## initially bare AlN(10-10), after adsorbing 6.5 HF per nm², 0.93 nm² cell
r2SCAN+rVV10 results
number of severed backbonds in the slab cell: 0.0

## amorphous-phase Ga₂O₃, Ga atom (bonded to 5 O at 1.92 to 2.05 Å), defect-free quenched configuration #4
r2SCAN with semicore states results
remark: such values missed their lab check; a learned potential made the glass; the sign means little, as η is near 1
C_Q (e²qQ/h) of ⁷¹Ga: -20.6 MHz

## V-substituted 2H-WSe₂ (P63/mmc, 3.12% of W replaced, N_V = 5.0×10²⁰ cm⁻³), non-SOC calculation, bulk layered phase, ordered array of charge-neutral dopants, undoped lattice constants from r2SCAN+rVV10
LAK on r2SCAN+rVV10 geometries results
remark: the same calculation in HSE06 missed its lab check; the sampled k-points may miss some valleys
hole optical effective mass (undoped host, same hole concentration, jellium background): 0.838 m_e
unscreened plasma frequency ħω_p (undoped host, same hole density, compensating jellium): 0.910 eV

## gas-phase reaction P(OtBu)3 + NH3 → P(NH2)(OtBu)2 + tBuOH
ωB97M(2)//PBE0-D3(BJ) results
remark: not checked against measurements
reaction enthalpy change, ΔH_rxn (298 K): 35.4 kJ mol⁻¹

## shandite-type Rh₃Pb₂Se₂, crystal structure from r2SCAN
LAK results
Sharvin conductance per unit area through the (0001) plane: 0.242 ×10¹⁵ S/m²
Sharvin conductance per unit area through the (101̄0) plane: 0.280 ×10¹⁵ S/m²
Sharvin conductance per unit area through the (112̄0) plane: 0.279 ×10¹⁵ S/m²
Sharvin conductance per unit area through the (101̄1) plane: 0.280 ×10¹⁵ S/m²

## SiHI adsorbate on NbSi₂(101̄2), Si-terminated
r2SCAN+rVV10//rev-vdW-DF2 results
remark: the same calculation in rev-vdW-DF2 missed its lab check
formation energy taking SiH₄(g), HI(g) and H₂(g) as reference states: -1.78 eV

## the (501)[010] symmetric tilt grain boundary in β-Sn
PBEsol results
remark: not checked against measurements; a lower structure may exist; may depend on the cell's size
work of separation into two free surfaces: 0.94 J m⁻²

## a-SiO₂ with 4.1 Si-CH₃ groups/nm², etch step (*O)3Si(CH3) + HF(g) + NH3(g) → (*O)3SiF + CH4(g) + NH3(g) (HF replacing CH3, with NH3 as the proton's relay), initial coordination shell of the reacting Si: 3 O at 1.62, 1.64 and 1.67 Å plus 1 C at 1.85 Å, scissile bond 1.85 Å, supercell area 1.45 nm²
transition-state theory on HSE06-D3(BJ)//r2SCAN+rVV10 results
remark: r2SCAN+rVV10 missed its lab check on barriers; a lower path may exist; may include the release of crowding strain; one patch of a glass that a learned potential made; one site of one small amorphous model
log₁₀[k(25 °C)/s⁻¹] for reaction from the adsorbed complex: -26.4
log₁₀[k(250 °C)/s⁻¹] for reaction from the adsorbed complex: -10.3
log₁₀[k(600 °C)/s⁻¹] for reaction from the adsorbed complex: -1.7

## gas-phase dissociation ZrCp(OH)2 → Zr(OH)2 + Cp
ωB97M-V//ωB97X-D3(BJ) results
remark: not checked against measurements; a ground state's spin is unsure
BDE(0 K): 4.66 eV

## amorphous indium gallium zinc oxide with an atomic ratio of In:Ga:Zn = 4:1:1, O atom (bonded to 2 In, 1 Ga and 1 Zn; 2.77 Å from the defect) at an O vacancy holding one H (charge -1; as H on metal; the missing O was bonded to 1 In and 2 Ga; nearest metals Zn at 1.7 Å, In at 1.8 Å, In at 2.3 Å, In at 2.4 Å and Ga at 3.5 Å)
HSE06 on r2SCAN geometries results
remark: such values missed their lab check; a learned potential made the glass; metals trap two of the electrons, and in HSE06 such forms are almost never as stable as charge +1
C_Q(¹⁷O): 3.37 MHz

## Ru in P6₃/mmc, self-supporting film (orientation (0001), thickness 1.71 nm), 8-atomic-layer slab, ordered O adsorption on the top side at a coverage of 7.9 × 10¹⁴ atoms/cm², conduction along [11̄00] at 300 K
r2SCAN results
remark: not checked against measurements
width-normalised Sharvin conductance G_Sh/W: 28.4 G₀/nm
Sharvin conductance per unit area: 1.29 ×10¹⁵ S/m²
ballistic conductance per unit area relative to bulk: 0.917
fraction of bulk conductivity at the same constant scattering time: 0.662
ballistic conductance normalised by that of the bare film for the same transport direction: 0.862

## native oxide of molybdenum, modeled as amorphous MoO₃ with 4.1 OH per nm², reaction O-H* + MoO2Cl2 → O-MoO2Cl* + HCl at a full inhibitor layer of (dimethylamino)trimethylsilane (bound by SiMe3(NMe2) + H* → SiC3H9* + C2H7N; 2.7 per nm²), less one molecule per cell,, 1.46 nm² slab cell, gas phase at 10 Pa
transition-state theory on r2SCAN+rVV10 results
remark: not checked against measurements; a structure isn't fully relaxed; from a constrained structure, not a true saddle; one patch of a glass that a learned potential made; with estimated vibrations
log10 of the site-normalized net reaction rate in s⁻¹ at 250 °C, with competing channels neglected: 0.9
log10 of the site-normalized net reaction rate in s⁻¹ at 400 °C, with competing channels neglected: 0.6
log10 of the site-normalized net reaction rate in s⁻¹ at 550 °C, with competing channels neglected: 0.4

## L12 ZrIr3 in Pm-3m, (111) top surface, current along [10-1], single crystal with fully diffuse surfaces
r2SCAN + a Boltzmann size-effect model results
remark: not checked against measurements; its bulk resistivity comes from a calculation that missed its lab check
resistivity at 295 K for a film thickness of 5 nm: 17.7 uOhm cm
resistivity at 295 K for a film thickness of 10 nm: 13.6 uOhm cm
resistivity at 295 K for a film thickness of 20 nm: 11.4 uOhm cm

## the gas-phase dissociative ionization e⁻ + Zn(OtBu) → Zn + OtBu⁺ (rearranged) + 2 e⁻
CCSD(T)//ωB97X-D3(BJ) results
remark: not checked against measurements
thermochemical onset at 0 K: 7.41 eV

## an N dangling bond (backed by three Ga) near the interface of Si3N4 on the polar faces of Al0.25Ga0.75N, 0.9 Å into the Al0.25Ga0.75N from interface 2, the N face, (000-1), of Al0.25Ga0.75N against Si3N4, total charge 0, reaction: N• + H2 → N-H + H
r2SCAN results
remark: one path at one site in one model; the released atom ends up bonded, not free; not checked against measurements
backward barrier: 1.07 eV

## the gas-phase reaction SiH3Et → SiH3 + Et
ωB97M(2)//PBE0-D3(BJ) results
bond dissociation enthalpy (BDE) at 298 K: 359.1 kJ mol⁻¹